HSE run on In4AlSb2P3 in Cm (remark: doubtful: it includes the strain energy of another functional's geometry) finished: mixing energy relative to In₄AlSb₅ and In₄AlP₅ in the Imm2 structure = 36.21 meV atom⁻¹